DFT results

a free-standing (001) film of 6 cation layers cut from polar orthorhombic (Pca21) HfO2 (polar axis c, 1×2 cell, with 2 × (OH⁻ added on the positive face and H⁺ added on the negative face), doped with 1 Al for Hf and 1 F for O per 52 Å² cell, dopants in the outermost cation layer at the polarization's negative face) was studied in one-shot HSE06 on r2SCAN+rVV10 orbitals and geometries (remark: the same calculation in r2SCAN+rVV10 missed its lab check; includes a rearrangement of a face with the dopants in the middle), where its E_seg (referenced to the film center, negative if favorable) equals -1.195 eV per Al.
Within r2SCAN+rVV10, a free-standing (101) film of 6 cation layers cut from tetragonal (P42/nmc) ZrO2 (indexed on a 3.6 × 3.6 × 5.2 Å cell, bare, doped with 1 Al for Zr and 1 F for O per 45 Å² cell, dopants in the second cation layer) (remark: this method missed its lab check) is found to have an E_seg (referenced to the film center, negative if favorable) of -0.258 eV per Al.